Simulation summary

* L12 CuNi$_3$: PBEsol K$_0$ 215 GPa
* B$_2$InN$_3$ (Cmc2$_1$): PBEsol m$_e$* 0.74 mₑ